Within LC-ωPBE-D3(BJ)/SMD//B3LYP-D4 with no outer waters, [Al(H₂O)₆]³⁺(aq) + H₂P₂O₇²⁻(aq) ⇌ [Al(H₂P₂O₇)(H₂O)₅]⁺(aq) + H₂O (ligand, in any protonation state: pyrophosphate) (remark: the same calculation in ωB97M-V/SMD missed its lab check; the method's mean absolute error on like measurements is 8.8 log units) is found to have a log10 of the binding constant at 25 °C of 18.5.
Within RPBE//r2SCAN+rVV10, the reaction SiMe3(NMe2) → SiMe3* + NMe2* (dissociative adsorption) on bare Mo(110) (1.12 nm² cell) (remark: not checked against measurements) is found to have an adsorption energy before reaction (negative if bound) of 0.53 eV and a reaction energy (from the separated reactants to the product) of -0.32 eV.
a Si vacancy with added 4 H near the interface of SiO2 on the polar faces of 4H-SiC (3.2 Å into the 4H-SiC from interface 1, the Si face, (0001), of 4H-SiC against SiO2) was studied in HISS (remark: one site in one model; the defect moves or rebonds away from this site; not checked against measurements), where its passivation reaction energy (negative if exothermic) exchanging atoms with H2 molecules (Fermi level at mid-gap of 4H-SiC) equals -7.11 eV.
perovskite SrTiO3 with 1 Y for Sr and 1 Al for Ti in 8 formula units (one quasi-random cell, stress-free, space group P1, pseudocubic axes a ≤ b ≤ c) was studied in PBEsol on r2SCAN+rVV10 geometries (remark: not checked against measurements), where its mean Born effective charge of O along a equals -3.05 e, its mean Born effective charge of O along b equals -3.06 e and its mean Born effective charge of O along c equals -2.97 e.